Calculations on a C atom (bonded to 2 H and O, and to O of the surface) of intact adsorbed HCHO on pristine α-Al2O3(0001) (adsorption density 0.73 nm⁻²) with PBEsol ΔSCF on r2SCAN+rVV10 geometries (remark: not checked against measurements) yield a ΔE_B(C 1s) relative to gaseous HCHO (reference C bound to 2 H and O) of -2.37 eV.
With PBEsol ΔSCF on r2SCAN+rVV10 geometries, we obtain for a C atom (bonded to 3 H and C; one of 3 alike) of intact adsorbed (3-aminopropyl)triethoxysilane on a-SiO2 (4.1 F/nm²) (adsorption density 0.69 nm⁻²) (remark: not checked against measurements; one small patch, and a learned potential made the glass; the surface is metastable, as it has a lower form) a core-level C 1s binding-energy shift (relative to C bonded to 3 H and C in gaseous APTES) of 0.58 eV.
With PBEsol ΔSCF on r2SCAN+rVV10 geometries, we obtain for a C atom (bonded to 3 H and C; one of 3 alike) of intact adsorbed tBuOH on hydroxylated (-111) face of monoclinic-phase HfO2 bearing 2.3 terminal and 2.3 bridging OH groups per square nanometer (adsorption density 0.76 nm⁻²) (remark: not checked against measurements) a core-level C 1s binding-energy shift (relative to C bonded to 3 H and C in gaseous tBuOH) of -0.58 eV.
With PBEsol ΔSCF on r2SCAN+rVV10 geometries, we obtain for a C atom (bonded to 3 H and Al; C-Al 1.98 Å) of intact adsorbed AlMe2Cl on β-Si3N4 (10-10) with surface densities of 4.5 nm⁻² for NH2 and 4.5 nm⁻² for NH (adsorption density 0.76 nm⁻²) (remark: not checked against measurements) a C 1s core-level shift with respect to C bound to 3 H and Al in gaseous dimethylaluminum chloride of -2.16 eV.
Calculations on a C atom (bonded to 4 Si at 1.83 to 1.90 Å; 3.1 Å from the defect's centre; 2.2 Å into the 4H-SiC from the interface) at Si on C's site (charge 0; 3.7 Å into the 4H-SiC from the interface) in a stack of SiO2 on a 4H-SiC(11-20) substrate with r2SCAN ΔSCF on HSE06 geometries (remark: atoms' shifts narrowly missed their lab check; one small model of the interface) yield a C 1s core-level shift (CLS) referenced to the same atom in the defect-free cell of -0.04 eV.
With HSE06 ΔSCF on r2SCAN+rVV10 geometries, we obtain for a C atom (bonded to H and 2 O) of intact adsorbed HCOOH on F-covered anatase TiO2(101) surface with 5.2 nm⁻² terminal and 5.2 nm⁻² bridging F (adsorption density 0.86 nm⁻²) (remark: not checked against measurements; less sure, as electrons probably drifted into a level that the hole pulls down) a shift in carbon 1s binding energy from that of carbon bonded to H and 2 O in HCOOH vapour of 0.54 eV.
Calculations on a C atom (in CH3O; bonded to 3 H and O) of reacted MeOH (split into CH3O (on Si) and H (on C)) on adsorbate-free 4H-SiC(11-20) surface (adsorption density 0.93 nm⁻²) with r2SCAN ΔSCF on r2SCAN+rVV10 geometries (remark: not checked against measurements; other products may be lower) yield a C 1s BE shift referenced to C with 3 H and one O as bonded neighbours in methanol vapour of -1.42 eV, an initial-state part of the C 1s shift (relative to C bonded to 3 H and O in gaseous MeOH) of 0.47 eV and a final-state (screening) part of the C 1s shift (relative to C bonded to 3 H and O in gaseous MeOH) of -1.89 eV.
With HSE06 ΔSCF on r2SCAN+rVV10 geometries, we obtain for a C atom (in C5H2F6O2; bonded to 3 F and C; one of 2 alike) of reacted hexafluoroacetylacetone (enol) (inserted into a surface Si-Si bond) on Si(100)-(2×1) with every dimer capped by one OH and one H, the OH groups aligned on one side of the row (adsorption density 0.85 nm⁻²) (remark: not checked against measurements; the surface is metastable, as it has a lower form; other products may be lower; less sure, as electrons probably drifted into a level that the hole pulls down) a core-level C 1s binding-energy shift relative to C bonded to 3 F and C in gaseous Hhfac, a mean over 2 such atoms of -2.61 eV.
Calculations on a C atom (in C4H9O; bonded to 3 H and C; one of 3 alike) of reacted Hf(OtBu)4 (split into C12H27HfO3 (on O) and C4H9O (on Mo)) on O-covered Mo(110) (0.50 ML, threefold sites, 2×1) (adsorption density 0.55 nm⁻²) with PBEsol ΔSCF on r2SCAN+rVV10 geometries (remark: not checked against measurements; other products may be lower) yield a core-level C 1s binding-energy shift (relative to C bonded to 3 H and C in gaseous Hf(OtBu)4, after adding the adsorbate-free surface's work function) of -0.65 eV.